Computed values

Crystal	Space group	Theory	Calculated bandgap energy [eV]
VCoB2	I-4m2	rev-vdW-DF2	0.00
PtPdNi2Ge4	Pm	PW91	0.00